SevenNet-l3i5+D3(BJ) (machine-learned potential) gives C$_4$H$_9$Cl$_2$F$_3$O$_3$PSSb in No. 14 a ΔH$_f$ of -0.8 eV per atom.